First-principles data

KCo(HCO₂)₃ (P6₃22, #182) was studied in r²SCAN+U, where its net magnetization equals 0.00 μB/atom.
Within r2SCAN meta-GGA, N₆PuSr₃U₂ (C2/m, #12) is found to have a net magnetization of 0.66 μB/atom.
Cl₆Na₂NpTl (R3, #146) was studied in r²SCAN+rVV10, where its net magnetization equals 0.40 μB/atom.
FeTe2 (C2/m) was studied in r2SCAN meta-GGA, where its net magnetization equals 0.00 μB/atom.